DFT results

Q: What does LAK give for cubic FeCoNi2 (F-43m)?
A: The calculated energy band gap is 0.0 eV.

Q: What does LDA give for rhombohedral W3Ta4 (R3m)?
A: The calculated energy band gap is 0.0 eV.

As measured, HfO2 (P21/c) has a band gap of 6.0 eV (monoclinic, approximate).
Task: estimate the PBEsol result for monoclinic HfO2 (P21/c).
Answer: calculated energy band gap 3.9 eV

Q: What does PBEsol+D3(BJ) give for trigonal In3GaTe2Se2 (P3m1) (biaxially strained by -1.6% in the (0001) plane) (remark: doubtful: the gap is so narrow that the bands may be crossed or inverted)?
A: The calculated energy band gap is 0.0 eV.